First-principles data

When K2ZnPd2O6 (C2/m) is calculated with r2SCAN shifted to the HSE06 gap, the static index of refraction (electronic only) is 2.28, the ε$_{inf}$ is 5.21, the refractive index at a wavelength of 589 nm is 2.43, the optical anisotropy Δn in the long-wavelength limit is 0.344, the birefringence value (Δn) at λ = 589 nm is 0.426 and the Abbe number V$_{d}$ is 11.